First-principles data

(110) surface of MgF2, reaction Mg(CH3COO)* + F* → Mg vacancy + MgF(CH3COO)(g) at a top Mg atom (originally bonded to 5 F), 1.58 nm² cell by rev-vdW-DF2//r2SCAN+rVV10 (remark: not checked against measurements) => energy to desorb the etch product 5.39 eV
aqueous conversion of [Fe(CN)2(H2O)4]⁺ (octahedral, doublet, ligand bound by 2 C) to [Fe(CN)(HCN)(OH)(H2O)3]⁺ (octahedral, sextet, ligand bound by 1 C and 1 N, protonated at C), balanced by liquid water; ligand, in any protonation state: cyanide by PBE0-D3(BJ)/SMD//B3LYP-D4 with no outer waters (remark: not checked against measurements) => standard Gibbs energy change (ΔG°, 25 °C) -38.3 kJ mol⁻¹
amorphous InGaZn4O7 capped with amorphous HfO2, Hf atom (bonded to 5 O at 1.96 to 2.32 Å and 1 N at 2.31 Å; bonded to the added N; 0.5 Å into the amorphous HfO2 from the interface) at an O vacancy with added N (charge +2; spin moment 1 μB; 0.6 Å into the amorphous HfO2 from the interface) in a stack by r2SCAN ΔSCF on HSE06 geometries (remark: atoms' shifts narrowly missed their lab check; one small model of the interface; the mean of any spin-split line; includes a wider rearrangement of the stack; the frozen core made Hf's shifts 21% too large in test molecules) => core-level shift (CLS) of Hf 4f from its mean binding energy inside the pristine (defect-free) amorphous HfO2 -0.09 eV
ordered In0.25Al0.75As (space group P-43m), S_{As}, an ordered alloy by DD-RSH-CAM (remark: this method missed its lab check) => ε(+1/-1) − E_v 2.14 eV, E_c − ε(+1/-1) 0.12 eV
shorted capacitor of monoclinic (P21/c) ZrO2 (001) between Ni(001) electrodes, 8 cation planes thick, clamped to the polar phase's lattice, twofold axis a along the polar phase's long axis, fcc Ni strained to fit the film, abrupt single-domain model by PBEsol with a finer k-mesh on r2SCAN+rVV10 geometries (remark: not checked against measurements) => energy relative to the same capacitor with the film in the polar phase -68 meV per formula unit
non-crystalline In-Zn oxide of metal composition In:Zn = 1:3, Zn atom (bonded to 4 O; 2.35 Å from the defect) at interstitial H (charge +1; as a hydroxyl; nearest metals Zn at 2.3 Å, Zn at 2.5 Å, In at 2.6 Å, In at 2.9 Å and Zn at 2.9 Å) by HSE06 on r2SCAN geometries (remark: such values missed their lab check; a learned potential made the glass; includes a lasting rearrangement of the glass) => ⁶⁷Zn C_Q 25.7 MHz
aminated monoclinic HfO2(001) slab with 3.8 NH2 and 3.8 OH per nm², both in bridge sites, C atom (in C4F5; bonded to 2 C, and to O of the surface) of reacted hexafluorobutadiene (split into C4F5 (on O) and F (on Hf)), coverage 0.95 per nm² by r2SCAN on r2SCAN+rVV10 geometries (remark: the surface is metastable, as it has a lower form; other products may be lower) => net Bader charge of the carbon atom in the ground state 0.86 e, Bader charge of C with the core hole (hole charge included) -0.55 e, ΔN_Bader of the adsorbate (core-hole state minus ground state, overestimates charge transfer) 0.66
amorphous InGaZnO4, In atom (with a share of the trapped electrons; neighbours O at 2.16, 2.17, 2.22, 2.26 and 2.30 Å; nearest metal In at 3.03 Å; 1.9 Å from the defect) at an O vacancy with one H 2.4 Å away (charge -1; as H on metal; the missing O was bonded to 3 In and 1 Ga; the metals nearest to the vacant site are Ga at 1.4 Å, In at 1.9 Å, In at 2.1 Å, In at 2.5 Å and Ga at 3.4 Å) by HSE06 ΔSCF on r2SCAN geometries (remark: not checked against measurements; a learned potential made the glass; it may ionize in a larger cell; metals trap two of the electrons, and in HSE06 such forms are almost never as stable as charge +1; without the cell's charged background, about 0.2 eV higher per unit of positive charge) => XPS chemical shift ΔE_b of the In 3d level relative to its mean in the defect-free film -0.38 eV